hexagonal zinc telluride in P6_3mc, +2% equibiaxial strain in (0001)
functional: bond-order (force field)
energy difference ΔE with respect to the unstrained lattice: 6.278 meV atom⁻¹
average of the two in-plane principal stresses (tension taken as positive): 1.749 GPa

InAl3As3P in Amm2, +4.5% shear strain between [100] and [001]
functional: PET-OMAD-S (machine-learned potential)
energy difference ΔE with respect to the unstrained lattice: 6.383 meV atom⁻¹
τ_shear: 1.934 GPa